Computed values

Ni5Au7AgIn3 [Amm2] / DFT-PBEsol / density 14.12 g/cm³ / mean distance to the nearest neighbour 2.639 Å / lattice constant a 9.049 Å / lattice constant b 5.615 Å / lattice constant c 9.831 Å / mean distance from the In site to its 12 nearest neighbours 2.851 Å
PdNiP [P-62m] / DFT-PBE / density 8.494 g/cm³ / mean distance to the nearest neighbour 2.344 Å / lattice constant a 6.025 Å / lattice constant c 3.658 Å / mean distance from the Pd site to its 11 nearest neighbours 2.685 Å